- V_As+F near the interface of Al2O3 and Ga-terminated GaAs(001), 1.7 Å into the GaAs from interface 1, the upper cation-terminated (001) face of GaAs against Al2O3: HISS (remark: one site in one model; one charge is only metastable; includes a wider rearrangement of the stack; its depth differs with its charge; the same calculation in HSE06 missed its lab check) Fermi level position above the GaAs VBM where the stable charge state changes between +1 and 0 -0.07 eV, Fermi level position above the GaAs VBM where the stable charge state changes between 0 and -1 1.93 eV